Computed values

Task: estimate the r2SCAN meta-GGA result for the (11-20) surface of Li8SiO6 in P63cm (ending in O over 3 Li (out of Li3O) and Li2O2).
Answer: E$_{SS}$ − E$_V$ (filled surface states) 1.10 eV, lowest empty surface level below the bottom of the conduction band 1.64 eV and direction-averaged surface stress (tensile positive) 0.9 N/m

Task: estimate the r2SCAN meta-GGA result for the (01-1) facet of triclinic Gd$_2$Si$_2$O$_7$ in P-1, no. 2 (outermost layer 3 O, subsurface O).
Answer: E$_{SS}$ − E$_V$ (filled surface states) 0.31 eV, lowest empty surface level below the bottom of the conduction band 0.29 eV and direction-averaged surface stress (tensile positive) 2.7 N/m

Q: What does r2SCAN meta-GGA give for the (10-11) facet of apatite-type V$_3$Sr$_5$O$_{12}$F (outermost layer half a plane of O, subsurface Sr, O, half a plane of O and SrVO)?
A: The E$_{SS}$ − E$_V$ (filled surface states) is 0.37 eV and the direction-averaged surface stress (tensile positive) is 0.1 N/m.

Task: estimate the r²SCAN+rVV10 result for the (100) facet of triclinic CaB$_2$O(OH)$_6$·2H$_2$O in P-1, no. 2 (outermost layer half a plane of H, subsurface O, H, half a plane of H and H).
Answer: E$_{SS}$ − E$_V$ (filled surface states) 0.11 eV, lowest empty surface level below the bottom of the conduction band 0.29 eV and direction-averaged surface stress (tensile positive) 0.0 N/m

Q: What does r2SCAN meta-GGA give for the (001) facet of orthorhombic GaLaO$_3$ (outermost layer 2 O, subsurface O)?
A: The E$_{SS}$ − E$_V$ (filled surface states) is 0.17 eV, the lowest empty surface level below the bottom of the conduction band is 1.05 eV and the direction-averaged surface stress (tensile positive) is 2.2 N/m.

Q: What does r2SCAN meta-GGA give for the (100) facet of cristobalite-type BPO$_4$ in I-4, no. 82 (outermost layer half a plane of O, subsurface O)?
A: The E$_{SS}$ − E$_V$ (filled surface states) is 1.53 eV and the direction-averaged surface stress (tensile positive) is 0.1 N/m.

Q: What does r2SCAN meta-GGA give for the (001) facet of monoclinic Al$_4$Y$_2$Sr$_6$O$_{15}$ in C2, no. 5 (outermost layer half a plane of Sr, subsurface O)?
A: The E$_{SS}$ − E$_V$ (filled surface states) is 1.08 eV, the lowest empty surface level below the bottom of the conduction band is 1.81 eV and the direction-averaged surface stress (tensile positive) is -0.8 N/m.

Q: What does r²SCAN+U give for the (01-1) surface of SrCaCo(PO4)2 in P-1 (ending in 2 O over O)?
A: The E$_{SS}$ − E$_V$ (filled surface states) is 0.11 eV and the direction-averaged surface stress (tensile positive) is 1.0 N/m.

Q: What does r2SCAN meta-GGA give for the (100) facet of tetragonal RuGaSbO$_6$ in P4$_2$nm, no. 102 (outermost layer 3 O, subsurface GaRuSb)?
A: The E$_{SS}$ − E$_V$ (filled surface states) is 0.20 eV and the direction-averaged surface stress (tensile positive) is 1.4 N/m.

Task: estimate the r2SCAN meta-GGA result for the (100) facet of orthorhombic IrSc$_2$BiO$_8$ in Cmmm, no. 65 (outermost layer O, subsurface O).
Answer: E$_{SS}$ − E$_V$ (filled surface states) 0.14 eV, lowest empty surface level below the bottom of the conduction band 0.47 eV and direction-averaged surface stress (tensile positive) -0.6 N/m

Task: estimate the r²SCAN+U result for the (121) facet of perovskite CrYO$_3$ (outermost layer O, subsurface 3 O).
Answer: E$_{SS}$ − E$_V$ (filled surface states) 0.48 eV, lowest empty surface level below the bottom of the conduction band 0.48 eV and direction-averaged surface stress (tensile positive) 1.5 N/m

Q: What does r²SCAN+U give for the (001) facet of monoclinic BaMnPO$_4$F$_2$ in P2$_1$/c, no. 14 (outermost layer O, subsurface O (out of BaPO), F, BaP (out of BaPO) and O)?
A: The E$_{SS}$ − E$_V$ (filled surface states) is 0.49 eV, the lowest empty surface level below the bottom of the conduction band is 0.15 eV and the direction-averaged surface stress (tensile positive) is 1.5 N/m.

Task: estimate the r2SCAN meta-GGA result for the (100) surface of R-Nb2O5 in C2/m (ending in O over NbO).
Answer: E$_{SS}$ − E$_V$ (filled surface states) 1.13 eV and direction-averaged surface stress (tensile positive) 4.1 N/m

Q: What does r2SCAN meta-GGA give for the (10-10) facet of 4H-ZnS in P6$_3$mc, no. 186 (outermost layer ZnS, subsurface Zn$_2$S$_2$)?
A: The E$_{SS}$ − E$_V$ (filled surface states) is 0.35 eV and the direction-averaged surface stress (tensile positive) is -0.1 N/m.

Task: estimate the r²SCAN+U result for the (100) facet of trirutile Ta$_2$CoO$_6$ (outermost layer 3 O, subsurface CoTa$_2$).
Answer: E$_{SS}$ − E$_V$ (filled surface states) 0.34 eV and direction-averaged surface stress (tensile positive) -0.1 N/m

Task: estimate the r2SCAN meta-GGA result for the (100) facet of triclinic K$_2$ZnN$_4$H$_8$ in P-1, no. 2 (outermost layer 3 H (out of 4 H), subsurface half a plane of N, N, H (out of 4 H) and Zn).
Answer: E$_{SS}$ − E$_V$ (filled surface states) 0.20 eV and direction-averaged surface stress (tensile positive) 0.1 N/m

Task: estimate the r2SCAN meta-GGA result for the (010) facet of wollastonite-1A (CaSiO$_3$) (outermost layer Si, subsurface CaO).
Answer: E$_{SS}$ − E$_V$ (filled surface states) 0.32 eV, lowest empty surface level below the bottom of the conduction band 1.14 eV and direction-averaged surface stress (tensile positive) 0.4 N/m

Q: What does r²SCAN+U give for the (10-11) facet of rhombohedral CaMnB$_2$O$_6$ in R-3, no. 148 (outermost layer O, subsurface half a plane of Ca and B)?
A: The E$_{SS}$ − E$_V$ (filled surface states) is 0.46 eV, the lowest empty surface level below the bottom of the conduction band is 0.95 eV and the direction-averaged surface stress (tensile positive) is 0.8 N/m.

Q: What does r²SCAN+U give for the (011) surface of Ag2VO(P2O7) in P21/c (ending in Ag (out of Ag2O) over half a plane of O, half a plane of O, AgO (out of Ag2O) and O)?
A: The E$_{SS}$ − E$_V$ (filled surface states) is 0.13 eV and the direction-averaged surface stress (tensile positive) is 0.1 N/m.

Task: estimate the r²SCAN+U result for the (001) surface of SrVO3 in P21/m (ending in O over Sr).
Answer: E$_{SS}$ − E$_V$ (filled surface states) 0.12 eV and direction-averaged surface stress (tensile positive) 0.2 N/m

Q: What does r²SCAN+U give for the (10-10) surface of Zn2Mo3O8 in P63mc (ending in half a plane of O over O)?
A: The E$_{SS}$ − E$_V$ (filled surface states) is 1.36 eV, the lowest empty surface level below the bottom of the conduction band is 0.49 eV and the direction-averaged surface stress (tensile positive) is 0.8 N/m.

Q: What does r²SCAN+U give for the (01-12) surface of Fe2(SO4)3 in R-3 (ending in half a plane of O over O)?
A: The E$_{SS}$ − E$_V$ (filled surface states) is 0.40 eV and the direction-averaged surface stress (tensile positive) is 0.6 N/m.

Task: estimate the r²SCAN+U result for the (101) facet of tetragonal MoCa$_6$O$_8$ in I4/mmm, no. 139 (outermost layer half a plane of Ca, subsurface O).
Answer: E$_{SS}$ − E$_V$ (filled surface states) 0.79 eV, lowest empty surface level below the bottom of the conduction band 0.29 eV and direction-averaged surface stress (tensile positive) -0.2 N/m

Task: estimate the r2SCAN meta-GGA result for the (110) facet of monoclinic ZrGe$_2$O$_6$ in C2/c, no. 15 (outermost layer GeO$_2$, subsurface O).
Answer: E$_{SS}$ − E$_V$ (filled surface states) 0.24 eV, lowest empty surface level below the bottom of the conduction band 0.41 eV and direction-averaged surface stress (tensile positive) 1.5 N/m